DFT results

Crystal & Space group & Case & Functional & Remark & Result \\
\hline
Cd3Hg3S4Te2 & P3m1, trigonal & Bi dopant on a Te site (Bi_Te) (site 1 of 2), 1 in 6 & TM & - & calculated occupied-unoccupied gap 0.000 eV \\
InSb5Se4Te5 & Cm, monoclinic & nanosheet, 1 layer & rVV10 & doubtful & effective mass of electrons 0.15 m0 \\
Si2V2W & - & (100) slab, about 10 Å thick (on the ordered crystal's own axes) & DFT (PBEsol) & - & lattice parameter a 3.191 Å; lattice parameter b 6.436 Å; average nearest-neighbor distance ⟨dNN⟩ 2.426 Å; thickness between the outermost atoms 8.375 Å \\
AgAl2Ti(100) surface & I-4m2, tetragonal & 7.8 Å film & DFT (PBEsol) & - & γ_surf 1.77 J m-2 \\
ordered WSe1.5Te0.5 & - & S dopant on a Se site (S_Se) (site 1 of 3) in a sheet, 16.7% S & r2SCAN meta-GGA & doubtful & E_vac − E_CBM 5.27 eV \\
CaGa3Mg(100) surface & I-4m2, tetragonal & 4.2 Å film & r2SCAN meta-GGA & - & electronic DOS in a window of about ±0.2 eV centered on the Fermi energy 0.386 states/eV per atom \\
Mn5Si3-type Si3Zr5 & - & Fe dopant on a Zr site (Fe_Zr) (8-fold site), 1 in 20 & r2SCAN meta-GGA & - & lattice parameter a 7.955 Å; length of lattice vector c 5.537 Å; ⟨d⟩ from the doped site to its 8 NNs 2.757 Å; relative variation of the volume per atom -1.649 % \\
C3Hf3N2Ti2 & R3m, rhombohedral & neutral H at an interstitial site (H_i), 40-atom cell, from the pure elements & r2SCAN+SOC & doubtful: it includes the strain energy of another functional's geometry & formation enthalpy 1.42 eV \\
Au2RhY(100) surface & I-4m2, tetragonal & 12.5 Å film & PET-MAD-S 1.6 (machine-learned potential) & - & γ_surf 1.37 J m-2 \\
AuBi2Ca & P4/nmm, tetragonal & neutral vacant Au site (Va_Au), 32-atom cell & HSE06 hybrid DFT & - & electronic DOS in a window of about ±0.4 eV centered on the Fermi energy 0.473 states/eV per atom \\
AuCuGe2La(100) surface & I-4m2, tetragonal & 4.3 Å film & r2SCAN meta-GGA & - & work function Φ 4.05 eV \\
Ta3W2Mo & P4/mmm & - & DFT (PBEsol) & - & lowest zone-center optical phonon frequency (negative if imaginary) 70.08 cm-1 \\